Calculated properties

an extra Y atom in amorphous Hf41Si11N48, relaxed from the largest voids, mean over sites | RPBE on r2SCAN geometries (remark: not checked against measurements; a learned potential made the glass) | solution energy with respect to elemental bulk Y: 0.05 eV
dissociation of adsorbed SiCl2I into SiCl2* and I* on Si-terminated Mo5Si3(110) | optB88-vdW//rev-vdW-DF2 (remark: not checked against measurements) | energy of reaction with all species adsorbed separately: -1.19 eV
SiH4* → SiH3* + H* on Ir(211) at an hfac precoverage of 1.6 nm⁻², 1.82 nm² cell, hfac: hexafluoroacetylacetonate | harmonic transition-state theory on RPBE//rev-vdW-DF2 (remark: it may split as it lands; the saddle is mainly another motion than the bond's breaking; may be too fast, as any rise to the separated fragments isn't counted; a reactant or product has no intact minimum; the reactant is unbound in this method, so this means little) | log10 of the forward rate coefficient in s⁻¹ at 200 °C: 3.0 | log10 of the forward rate coefficient in s⁻¹ at 300 °C: 4.3 | log10 of the forward rate coefficient in s⁻¹ at 400 °C: 5.3
heavily phosphorus-doped Si3Ge (P-4m2, doping concentration 1.9 × 10²⁰ cm⁻³, 0.521% of the Si sublattice), ordered alloy, periodic array of neutral dopants, site next to 4 Si, undoped r2SCAN lattice, site symmetry -42m, no SOC | TASK on r2SCAN geometries (remark: not checked against measurements; another form is close in energy, and other methods may prefer it) | rigid-band Fermi level above the CBM of the pristine host at the same electron density: 0.267 eV | DOS at the Fermi level in the rigid-band approximation (undoped host, same electron density): 1.8e+21 per eV per cm³
amorphous TiO2, reaction Ti-O + HCl → Ti-Cl + H-O of one molecule with one Ti-O bond, at one 2.03 Å bond picked as typical, with the attacked Ti bonded to 6 O, and the leaving O to 3 Ti at angles of 107° and 118° to the bond | r2SCAN+rVV10 (remark: this method missed its lab check on reaction energies; a learned potential made the glass; other bonds change too; the search is unsure in glasses with a metal; the molecule splits at another bond first) | reaction energy relative to the gas-phase molecule and the pristine glass (negative = exothermic): 1.22 eV
wurtzite GaN (space group P63mc), Fe on Ga's site next to Zn on Ga's site, net spin 4 μB at charge 0 and 5 μB at charge -1, in a metastable form at charge 0 | HSE06 + one-dimensional multiphonon theory (remark: from an extrapolated curve; near or past the s-wave limit, so it only shows fast capture; such values missed their lab check badly, and real capture can be far faster) | σp (direct multiphonon, 300 K, q = -1): 4.1e-14 cm² | σp (direct multiphonon, 150 K, q = -1): 6.9e-14 cm² | σp (direct multiphonon, 450 K, q = -1): 3.3e-14 cm² | direct multiphonon hole capture coefficient at 300 K for the defect in charge state -1: 4.1e-07 cm³/s | activation energy of the hole capture cross section near 300 K for charge state -1: -0.02 eV
In-Zn-O in the amorphous phase (In:Zn at. ratio 5:1), O atom (bonded to 4 In at 2.13 to 2.23 Å), melt-quench model no. 5, without defects | LAK on r2SCAN geometries (remark: such values missed their lab check; a learned potential made the glass) | C_Q(¹⁷O): 1.94 MHz
zircon (ZrSiO4), P on the Si site paired with a missing O atom (PSi–VO), charge 0, spin 1/2, about Cs symmetry, nucleus: Si with 4 O at 1.62 to 1.63 Å, 7.3 Å from the atom with the most spin | DD-PBE0 on HSE06 geometries (remark: the isotropic part lacks core polarization) | ²⁹Si isotropic hyperfine coupling constant: -6.85 MHz | ²⁹Si anisotropic hyperfine parameter b (with A∥ = a + 2b): -0.44 MHz
atomic Ta adsorbed on Al-terminated Al3Ta(110) precovered with 17.2 Al per nm², periodic surface cell of 1.4 square nanometres | optB88-vdW//rev-vdW-DF2 (remark: the same calculation in rev-vdW-DF2 missed its lab check on clean surfaces; the surface itself rearranges; an adsorbed state may be short-lived) | ΔEf (reference: Ta(s)): 2.01 eV | ΔΔE_ads vs. clean surface (positive = weaker binding): -0.13 eV
a-InGaZnO (In:Ga:Zn = 3:2:1), metal with a share of the trapped electrons at an O vacancy (charge 0) | HSE06 ΔSCF on r2SCAN geometries (remark: not checked against measurements; a learned potential made the glass; some sites aren't minima in HSE06; some sites include a lasting rearrangement of the glass) | site-averaged Ga 2p CLS (19 Ga sites, site BE minus mean Ga BE in the defect-free film): -0.52 eV | Ga 2p binding energy minus its mean value in the defect-free film (minimum over 19 Ga sites): -0.82 eV | Ga 2p chemical shift with respect to the average Ga 2p binding energy in the defect-free film, highest of 19 sites where that atom is gallium: -0.03 eV | 1σ scatter in ΔEB(Ga 2p) over 19 sites where the atom is Ga: 0.22 eV
Cl dopant at the O site of amorphous Ga-Zn-O with cation ratio Ga:Zn = 1:5, O site originally coordinated by two Ga at 1.80 and 1.82 Å and one Zn at 1.96 Å | DD-PBE0 (remark: a learned potential made the glass; not checked against measurements; one site in one model; includes a lasting rearrangement of the glass) | reaction energy Er for occupying the vacant O site from ½Cl2 (charge state going from 0 to +1, electron chemical potential at the CBM, negative if downhill): -1.39 eV | reaction energy Er for occupying the vacant O site from ½Cl2 (charge state going from +2 to +1, electron chemical potential at the CBM, negative if downhill): -3.97 eV
free-standing HfO2 slab (parent phase: monoclinic P21/c, orientation: (111), cation layers: 6), Hf-site Y doping in the outermost metal layer, 2 Y and 1 vacant O site per 49 Å² of film, uncapped | LDA on r2SCAN+rVV10 geometries (remark: the same calculation in r2SCAN+rVV10 missed its lab check) | segregation energy relative to the middle of the film (negative = favorable): -0.969 eV per Y